First-principles data

Sr6C32F7 in R3 was studied in r²SCAN, where its formation energy per atom equals -0.96 eV/atom.